Simulation summary

When V2O5 (space group Fdd2) is calculated with DFT (r2SCAN), the theoretical E_gap is 3.06 eV. In experiments on V2O5 (Pmmn), the band gap is 2.34 eV.
We ran DFT (r2SCAN) on TiW7 (space group Im-3m) and found that its shear modulus μ is 132 GPa and its E is 345 GPa.